DFT-PBE gives a neutral Hf vacancy in Hf2W2C3 [R-3m] (28-atom cell) a mean outward displacement of first-shell atoms from the defect site of -0.056 Å and a largest displacement magnitude among host-lattice atoms of 0.189 Å.
DFT-PBE gives the point defect Sc(Al)× (site 1 of 3) in Al₃ScO₆ [No. 146] (calculated in a cell of 40 atoms) a mean outward displacement of first-shell atoms from the defect site of 0.118 Å and a largest displacement magnitude among host-lattice atoms of 0.146 Å.
DFT-PBE gives the point defect V(O)× (site 2 of 2) in Mn₂SrO₄ [No. 15] (calculated in a cell of 28 atoms) a mean outward displacement of first-shell atoms from the defect site of -0.050 Å and a largest displacement magnitude among host-lattice atoms of 0.521 Å.
PBE+D3(BJ) gives a neutral S vacancy (site 2 of 8) in HfSn3S8 [P1] (24-atom cell) a mean outward displacement of first-shell atoms from the defect site of -0.075 Å and a largest displacement magnitude among host-lattice atoms of 1.196 Å.